Simulation summary

## Ge₃SSe₂ [C2/c]
GGA-PBEsol results
mean distance from the Ge site to its 6 nearest neighbours: 2.745 Å